First-principles data

We ran GGA-PBEsol on MnNi4Co5 in P3m1 (-3% uniaxial strain along [1-100]) and found that its unit-cell parameter a is 2.405 Å, its lattice parameter c is 19.95 Å, its calculated density is 9.507 g/cc, its mean nearest-neighbour distance is 2.397 Å, its minimum distance from Co to its nearest neighbors is 2.369 Å and its maximum first-shell Co–neighbour separation r_max is 2.486 Å.

We ran GGA-PBE on monoclinic PtNiGeSi in Pm, no. 6 (+3% biaxial strain parallel to (100)) and found that its density of states within about 0.2 eV of the Fermi energy is 0.311 states/eV per atom, its E_strain is 16.10 meV atom⁻¹ and its avg. in-plane stress (+ = tension) is 5.101 GPa.

When monoclinic PbGe4Si7 in Cm, no. 8 is calculated with GGA-PBEsol, the volume per atom is 22.2 Å³/atom.

When hexagonal B2NP in P-6m2, no. 187 is calculated with DFT-LDA, the volume per atom is 11.6 Å³/atom.